| Compound | Space group | Case | Functional | Separation of the neighboring copper atoms pulled apart most under tensile loading to 0% strain [angstrom] | Separation of the neighboring copper atoms pulled apart most under tensile loading to 1% strain [angstrom] | Separation of the neighboring copper atoms pulled apart most under tensile loading to 2.5% strain [angstrom] | Separation of the neighboring copper atoms pulled apart most under tensile loading to 5% strain [angstrom] | Separation of the neighboring copper atoms pulled apart most under tensile loading to 6.2% strain [angstrom] | Separation of the neighboring copper atoms pulled apart most under tensile loading to 7.5% strain [angstrom] |
|---|---|---|---|---|---|---|---|---|---|
| Cu | Fm-3m | ordered alloy with Cr on 1 of 16 Cu sites, neutral Cu15Cr cell of symmetry Im-3m, in tension along [110], other stresses relaxed | r²SCAN | 2.520 | 2.549 | 2.594 | 2.672 | 2.710 | 2.751 |